At the r2SCAN+rVV10 level, ZnSiAs2 in P-4m2 shows a magnetization M of 0.00 μB/atom.
According to r2SCAN+rVV10, Cd3ZnTe4 in P-43m has a magnetization M of 0.00 μB/atom.
At the PBEsol level, Ir3Ge7 in Im-3m shows a magnetization M of 0.00 μB/atom.
At the r2SCAN level, Ti3CO2 in Fddd shows a magnetization M of 0.00 μB/atom.
At the r2SCAN level, Pt2Ge3 in Pnma shows a magnetization M of 0.00 μB/atom.
At the r2SCAN level, YPd2Au4 in I4/mmm shows a magnetization M of 0.00 μB/atom.
According to r2SCAN, ordered Mg0.2Zn0.8Te in I-4 has a magnetization M of 0.00 μB/atom.
At the r2SCAN level, CuIn2Se3I in Cm shows a magnetization M of 0.00 μB/atom.
At the r2SCAN level, Ti5VFe4 in R-3m (remark: the magnetic order is undecided) shows a magnetization M of 0.27 μB/atom.
At the r2SCAN level, gamma-TeO2 shows a magnetization M of 0.00 μB/atom.
At the r2SCAN+U level, AlVO3 in R-3 (remark: the magnetic order is undecided) shows a magnetization M of 0.00 μB/atom.
According to r2SCAN+D4, NeP2 in P-3m1 has a magnetization M of 0.00 μB/atom.
According to r2SCAN+rVV10, TlSeS in C2 has a magnetization M of 0.00 μB/atom.
According to r2SCAN, TlCu4Se3 in P4/mmm has a magnetization M of 0.00 μB/atom.
According to HSE06, Cu2InAlSe2S2 in C2 has a magnetization M of 0.00 μB/atom.
At the r2SCAN+rVV10 level, BaBS3 in P2_1/c shows a magnetization M of 0.00 μB/atom.
At the r2SCAN level, PtSn4 in Ccce shows a magnetization M of 0.00 μB/atom.
According to r2SCAN, anti-bixbyite Mg3N2 has a magnetization M of 0.00 μB/atom.
According to r2SCAN, NpPu6O12 in R-3 has a magnetization M of 1.63 μB/atom.
According to r2SCAN, Y3IrO7 in Cmcm has a magnetization M of 0.00 μB/atom.
At the r2SCAN level, La2CoSb4 in P-4m2 shows a magnetization M of 0.00 μB/atom.
At the r2SCAN level, Y2ZnTe in Cmcm (remark: the magnetic order is undecided) shows a magnetization M of 0.11 μB/atom.
At the r2SCAN level, Rb2Cd17 in R-3m shows a magnetization M of 0.00 μB/atom.
At the r2SCAN level, PtAl5 in I4/mcm shows a magnetization M of 0.00 μB/atom.